First-principles data

When BaAu2SiTe4 (I222, #23) is calculated with r²SCAN+rVV10, the single-crystal elastic constant C44 is 4.6 GPa, the single-crystal elastic constant C55 is 12.9 GPa and the single-crystal elastic constant C66 is 17.2 GPa.